Crystal & Symmetry & Theory & Remark & Electron band mass [m_e] \\
\hline
monoclinic silver dithionate & P2$_1$/m, no. 11 & DFT-r2SCAN & - & 1.11 \\
trigonal ZrSn$_2$S$_3$Se$_3$ & P3m1, no. 156 & HSE06+D3(BJ) & - & 0.47 \\
Mg2Au4Se5S3 & P1 & DFT-r2SCAN & - & 0.96 \\
rhombohedral In$_2$Al$_3$AsSb$_4$ & R3m, no. 160 & DFT-HSE06 & - & 0.10 \\
tetragonal zirconium platinum gallium antimonide (Zr$_2$Pt$_2$GaSb) & I$\bar{4}$2d, no. 122 & DFT-r2SCAN & doubtful & 0.96 \\
Ba2SrAl2O6 & C2/m & DFT-PBEsol & - & 0.41 \\
InGaAl2Sb4 & Cm & r2SCAN+D3(BJ) & - & 0.08 \\
monoclinic magnesium zinc cadmium telluride (MgZnCd$_2$Te$_4$) & Pm, no. 6 & DFT-PBEsol & - & 0.09 \\